Computed values

1. α-Al₂O₃ (0001) (hydroxylated, bridging OH: 15.3 nm⁻²), Al atom (bonded to Cl, and to O of the surface) of intact adsorbed AlCl, 0.73 nm⁻² coverage: r2SCAN ΔSCF on r2SCAN+rVV10 geometries (remark: its lab check passed, but had no case like this; partly dissociated, with a bond stretched by over 18%) Al 2p3/2 relative binding energy (substrate line set to zero) -0.01 eV, initial-state part of BE(Al 2p3/2) − BE(substrate Al 2p3/2) -0.13 eV, final-state (screening) contribution to the Al 2p3/2 binding energy shift from the substrate line 0.12 eV
2. bare NiAl(110) surface, surface Al atom (bonded to 6 Ni and 4 Al, and to Cl of the adsorbate; level with the adsorbate-free surface's top heavy atom) beside reacted Si2Cl6 (split into Cl5Si2 (on Ni) and Cl (on Al and Ni)), 1.08 nm⁻² coverage: r2SCAN ΔSCF on r2SCAN+rVV10 geometries (remark: its lab check passed, but had no case like this; other products may be lower) Al 2p3/2 relative binding energy (substrate line set to zero) 0.53 eV, initial-state part of BE(Al 2p3/2) − BE(substrate Al 2p3/2) 0.63 eV, final-state (screening) contribution to the Al 2p3/2 binding energy shift from the substrate line -0.10 eV
3. bare RuAl(110) surface, surface Al atom (bonded to 6 Ru and 2 Al, and to N and Si of the adsorbate; 0.2 Å above the adsorbate-free surface's top heavy atom) beside reacted SiH2(NMe2)2 (split into C4H12N2Si (on Al and Ru) and 2 × H (on Ru)), 1.00 nm⁻² coverage: r2SCAN ΔSCF on r2SCAN+rVV10 geometries (remark: its lab check passed, but had no case like this; other products may be lower) Al 2p3/2 relative binding energy (substrate line set to zero) 0.64 eV, initial-state part of BE(Al 2p3/2) − BE(substrate Al 2p3/2) 0.71 eV, final-state (screening) contribution to the Al 2p3/2 binding energy shift from the substrate line -0.07 eV
4. bare AlN(10-10), surface Al atom (bonded to 3 N, and to S of the adsorbate; 0.1 Å above the adsorbate-free surface's top heavy atom) beside reacted H2S (split into SH (on Al) and H (on N)), coverage 1.08 per nm²: HSE06 ΔSCF on r2SCAN+rVV10 geometries (remark: its lab check passed, but had no case like this; other products may be lower) Al 2p3/2 relative binding energy (substrate line set to zero) 0.55 eV